1. GeSi15C16 (Pmm2): r2SCAN+rVV10 ρ 3.42 g cm⁻³, E_hull (compound itself excluded from the hull) 24 meV/atom, cohesive energy Ec 6.52 eV per atom
2. intermetallic BaNi₅Ga₃ (P6̄m2): r2SCAN ρ 7.56 g cm⁻³, E_hull (compound itself excluded from the hull) 45 meV/atom, cohesive energy Ec 4.07 eV per atom, electronic density of states at the Fermi level N(EF) 0.57 per eV per atom
3. Ca₁₅AgO₁₆ (calcium silver oxide) (C2/m): r2SCAN0 ρ 3.69 g cm⁻³, E_hull (compound itself excluded from the hull) 16 meV/atom
4. CaCuP (calcium copper phosphide) (P6₃/mmc): r2SCAN+rVV10 ρ 4.12 g cm⁻³, E_hull (compound itself excluded from the hull) -126 meV/atom, cohesive energy Ec 4.31 eV per atom